First-principles data

Ti3Pb (space group I4/mmm) / r2SCAN / heat of formation -0.1 eV/atom